Simulation summary

Formula  Space group  System  Theory  Remark  Result
H–Si(100)(2×1) with one Si–H bond per dimer atom  -  O atom (in C3H6O2; bonded to H and C) of reacted EtCOOH (inserted into a surface Si-Si bond), coverage 0.85 per nm²  PBEsol ΔSCF on r2SCAN+rVV10 geometries  not checked against measurements; other products may be lower  core-level O 1s binding-energy shift (relative to O bonded to H and C in gaseous EtCOOH) -2.47 eV
surface-hydroxylated (0001) α-Al2O3 (areal density of bridging OH = 15.3 nm⁻²)  -  In atom (bonded to 3 Cl, and to 2 O of the surface) of intact adsorbed InCl3, coverage 0.73 per nm²  HSE06 ΔSCF on r2SCAN+rVV10 geometries  its lab check passed, but had no case like this; its calibration, in a metal, may not carry over  In 3d5/2 XPS binding energy referred to the vacuum level of the surface before adsorption and calibrated to a single measured peak 449.37 eV
amorphous InGaZnO4 of low density (4.75 g/cm³)  -  Ga atom (bonded to 4 O at 1.80 to 1.93 Å), defect-free, quenched sample 5  HSE06 on r2SCAN geometries  such values missed their lab check; a learned potential made the glass; the sign means little, as η is near 1  quadrupole interaction constant C_Q of the ⁷¹Ga nucleus -24.0 MHz
isolated system of one neutral beryllium atom and one neutral calcium atom  -  lowest electronic state found, relative to the separate atoms  scalar-relativistic PBE0  not checked against measurements  interaction energy at a separation of 2.2 Å 0.994 eV; interaction energy at a separation of 2.4 Å 0.490 eV; interaction energy at a separation of 2.6 Å 0.190 eV; interaction energy at a separation of 2.8 Å -0.073 eV
bare (0001) face of ruthenium  -  inhibitor layer of butylsilane (bound by SiH3(nBu) → SiC4H10* + H2), 1.57 nm² cell  rev-vdW-DF2//r2SCAN+rVV10  r2SCAN+rVV10 missed its lab check on layers' densities and losses; some protons have moved  stepwise reaction energy per added molecule for a coverage increase from 0 to 0.6 molecules/nm² -2.51 eV; stepwise reaction energy per added molecule for a coverage increase from 0.6 to 1.3 molecules/nm² -2.52 eV; stepwise reaction energy per added molecule for a coverage increase from 1.3 to 1.9 molecules/nm² -2.58 eV; stepwise reaction energy per added molecule for a coverage increase from 1.9 to 2.5 molecules/nm² -2.54 eV; stepwise reaction energy per added molecule for a coverage increase from 2.5 to 4.4 molecules/nm² -2.14 eV; stepwise reaction energy per added molecule for a coverage increase from 4.4 to 5.1 molecules/nm² -2.11 eV
amorphous SiO2 with a surface OH density of 4.1 nm⁻²  -  C atom (in a molecule with no bond to the surface; bonded to 2 H, N and C) of intact adsorbed BuNH2, coverage 0.69 per nm²  r2SCAN+rVV10  one small patch, and a learned potential made the glass; the surface is metastable, as it has a lower form  shortest C–H bond 1.09 angstrom; longest C–H bond length 1.10 angstrom; C-N bond distance 1.48 angstrom; C–C bond length 1.52 angstrom; height relative to the topmost heavy atom of the surface before adsorption 0.6 angstrom
Mo5Ge3C  P63/mcm  r2SCAN structure  r2SCAN+SOC  -  Fermi velocity averaged over the Fermi surface 3.10 ×10⁵ m/s
substrate-free HfO2 film 6 cation layers thick, cut parallel to the (010) plane of the monoclinic P21/c crystal  -  2×1 cell, bare  one-shot HSE06 on r2SCAN+rVV10 orbitals and geometries  not checked against measurements; the k-mesh can miss a band edge  mean IE of the two faces 9.11 eV; electron affinity averaged over both surfaces 3.48 eV; theoretical band-gap energy (counting any surface states) 5.64 eV